We ran PBE on LuH2Cl [P6/mmm, hexagonal] (fixed YH2Cl cell) and found that its average nearest-neighbor distance is 2.327 Å and its avg. NN distance at the Lu site (6 neighbors) is 2.223 Å.